Simulation summary

crystal, symmetry, system, functional, result
westerveldite (AsFe), -, ε_biax = -0.8% in the (001) plane, PBEsol, magnetization M 0.00 Bohr magnetons per atom
MgO6Sn2Zn, #146, "+3.6% (0001) biaxial strain, out-of-plane dimension fixed", PBE+D3, average electron effective mass 0.18 mₑ
H4InTh2, #140, -, r2SCAN, mean density of states in a window of roughly ±0.4 eV centred on EF 0.246 states/eV per atom; G_Hill 63.89 GPa; Hill-averaged Young's modulus 157.8 GPa; c11 181.1 GPa; c12 57.37 GPa; c13 49.40 GPa
FeLuNiO4, #160, ε_biax = -3% in the (0001) plane, PBE, magnetization M 0.68 Bohr magnetons per atom